Computed values

When diamond (Fd-3m) with Al on 1.56% of the C sites (2.8×10²¹ cm⁻³) (periodic array of neutral dopants, at the undoped r2SCAN lattice, no spin-orbit coupling) is calculated with r2SCAN meta-GGA (remark: not checked against measurements; its carriers are neither clearly free nor bound), the net magnetic moment per dopant is 0.21 μB, the Al magnetic moment is 0.02 μB and the magnetic moment μ_NN on the neighbors of Al is 0.07 μB.
We ran ωB97M-V/SMD//B3LYP-D4 with no outer waters on [Ba(H2O)9]²⁺(aq) + C10H12N2O8⁴⁻(aq) ⇌ [Ba(C10H12N2O8)(H2O)2]²⁻(aq) + 7 H2O (ligand, in any protonation state: ethylenediaminetetraacetate) (remark: this method missed its lab check; the method's mean absolute error on like measurements is 9.3 log units) and found that its log K for binding at 25 °C is 25.5 and its standard Gibbs free energy change for the reaction at 25 °C is -145.4 kJ/mol.
When the gas-phase silylation Ni(dmap)2 + SiH2Cl2 → Ni(SiHCl2)(dmap) + Hdmap (Hdmap: 1-dimethylamino-2-propanol, dmap: 1-dimethylamino-2-propoxide) is calculated with r2SCAN-D4//ωB97X-D3(BJ) (remark: not checked against measurements), the H(TS) − H(separated reactants) at 298 K for triplet step 2 of 2 is 70.1 kJ/mol.
When vacancy-mediated migration of Zn in OsAl (space group Pm-3m) (on the Os sublattice, in a pair with one Os vacancy) is calculated with PBEsol on r2SCAN geometries (remark: the same calculation in r2SCAN missed its lab check; an upper bound), the Q at fixed vacancy concentration is 2.88 eV.